DFT results

Hg$_{4}$Ag$_{2}$B$_{2}$Se$_{3}$S$_{5}$ in P1
functional: HSE06 hybrid DFT
formation energy: -0.28 eV per atom

Pb$_{5}$MgSSe$_{5}$ in P2/m
functional: r2SCAN meta-GGA
volume: 27.6 Å³ per atom

Ge in P4$_{3}$2$_{1}$2, +2.25% shear strain between [110] and [001]
functional: DFT (PBEsol)
remark: without LO-TO splitting
highest zone-center phonon frequency: 283 cm⁻¹
expt.: unstrained Ge (diamond, Fd-3m): highest zone-centre phonon = 300.7 cm⁻¹ (single crystal, 298 K, Raman scattering)

B$_{2}$Al$_{2}$PSb$_{2}$As in C2
functional: HSE06 hybrid DFT
volume: 19.8 Å³ per atom

Ru$_{3}$NbSi$_{4}$ in R3
functional: DFT (PBEsol)
density of states within about 0.2 eV of the Fermi level: 0.532 states/eV per atom
shear modulus (Hill average): 101.0 GPa
Young's modulus (Hill average): 263.0 GPa
elastic constant C11: 370.4 GPa
elastic constant C12: 146.2 GPa
elastic constant C13: 137.1 GPa

AlNi in Pmmn
functional: EAM (force field)
remark: doubtful: it relaxed to a cell whose proportions differ from the given one's by over 8%
lowest optical phonon at the zone centre (negative if imaginary): 113.8 cm⁻¹

ZrCaO$_{3}$ in R3c
functional: PET-OMAD-S (machine-learned potential)
bulk modulus: 146 GPa
expt.: ZrCaO3 (Pnma): bulk modulus = 154 GPa

Zn$_{2}$Mg$_{4}$Te$_{3}$S$_{3}$ in P1
functional: r2SCAN+D3(BJ)-ATM
volume: 25.9 Å³ per atom